Formula, Space group, Case, Method, Remark, Highest stable charge [e], Lowest stable charge [e]
cubic cadmium sulphide, F4̄3m, Er-on-Cd substitution (Er_{Cd}), HSE06, a further charge may be stable; this method missed its lab check, 1, 0.00